| formula | symmetry | method | result |
|---|---|---|---|
| PtCo3Ge2Si2 | Amm2, no. 38 | MACE-MPA-0 (machine-learned potential) | bulk modulus B 152 GPa |
| Ni2Cu3Al3 | C2/m | GGA-PBEsol | density of states N(E) averaged over approximately EF ± 0.2 eV 0.341 states/eV per atom |